DFT results

Compound	Symmetry	Theory	Bulk modulus K [GPa]
Sr$_6$N$_2$Te$_3$	R-3c, #167	r2SCAN+rVV10	43
Hf$_4$Zn$_2$CN	P-3m1, #164	r²SCAN	143
C2H8Br3CdN	P21/c	r2SCAN+rVV10	15
TiZn$_2$Sn	P4/mmm, #123	r²SCAN	106